DFT results

CaNa2Se2 (space group P-3m1); PBEsol; computed energy gap 2.31 eV
Ni<sub>3</sub>PtSi<sub>2</sub> (space group P-6m2, no. 187), at 3 gigapascals; SCAN; density of states within about 0.2 eV of the Fermi energy 0.514 states/eV per atom
Xe (space group Im-3m, no. 229), +3.6% shear deformation between [001] and [110]; LDA; m<sub>e</sub>* 0.33 m₀
C<sub>24</sub>H<sub>12</sub>F<sub>6</sub> (space group P-1, no. 2); TASK; computed energy gap 2.04 eV
SbInF6 (space group R-3), -1.5% biaxial strain in the (0001) plane; PBEsol (remark: doubtful); hole effective mass m<sub>h</sub>* harmonically averaged over directions 1.515 m₀
Be<sub>4</sub>Mg<sub>3</sub>STe<sub>6</sub> (space group R3m, no. 160); PBEsol; m<sub>e</sub>* 0.40 m₀
CFN (space group Pmmn, no. 59); r²SCAN+D3(BJ); computed direct gap E<sub>g</sub>,dir 6.091 eV
Tl<sub>2</sub>MgP<sub>2</sub> (space group P6<sub>3</sub>/mmc, no. 194); r2SCAN; formation enthalpy -0.10 eV per atom
SnGe (space group P6<sub>3</sub>mc, no. 186); MS2 (remark: doubtful: it includes the strain energy of another functional's geometry); ΔE relative to Amm2 -75.92 meV atom⁻¹
Ga2SbP (space group Pmc21), on the lattice of Ga2AsP; HSE06; K<sub>0</sub> 111 GPa
SnAl<sub>2</sub>MgO<sub>6</sub> (space group R3, no. 146); rigid-ion Morse (force field); V/N 9.8 Å^3/atom
Cs₂ZnSi (space group Cmcm), -2% biaxial strain in the (001) plane; r2SCAN; hole effective mass m<sub>h</sub>* harmonically averaged over directions 0.552 m₀; elastic strain energy 2.699 meV atom⁻¹; average in-plane stress (σ<sub>xx</sub> + σ<sub>yy</sub>)/2 (tensile > 0) -0.592 GPa